First-principles data

Compound & Space group & System & Method & Result \\
\hline
SrLa4Ag5 & - & slab model of the (110) surface, about 8 Å thick, with Au for the outermost Ag & DFT-PBEsol & work function φ 2.92 eV \\
ordered Sc0.2In0.8N & I4/m, tetragonal & - & DFT-r2SCAN & electron effective mass m* 0.15 m₀ \\